Computed values

With revPBE, we obtain for tetragonal Ba<sub>2</sub>MnFeO<sub>6</sub> in P4/mmm (-2.4% strain applied along the [100] axis) a computed bandgap of 0.0 eV.